Calculated properties

| Crystal | Case | Theory | Remark | Energy change on adsorption of the intact reactant (negative if bound) [eV] | E_rxn (product minus isolated reactants) [eV] |
|---|---|---|---|---|---|
| H/Si(110) at a coverage of one H on every top-layer Si atom | etch step (*Si)(*SiH)SiCl2 + HCl(g) → (*Si)SiCl3 + *SiH2 (HCl breaking the Si-Si chain bond; once the site has reacted with 1 HCl), 1.25 nm² cell | r2SCAN+rVV10 | not checked against measurements | -0.20 | 0.38 |
| amorphous SiO2 slab terminated with OH at an areal density of 4.1 nm⁻² | etch step (*O)3SiF + CF4(g) → (*O)2SiF2 + *OCF3 (CF4 breaking the Si-O back bond), at the Si that starts bonded to F at 1.56, O at 1.61, O at 1.62 and O at 1.63 Å, whose 1.63 Å bond breaks, 1.45 nm² cell | rev-vdW-DF2//r2SCAN+rVV10 | not checked against measurements; one patch of a glass that a learned potential made; one site of one small amorphous model; the surface is metastable, as it has a lower form | -0.52 | -1.64 |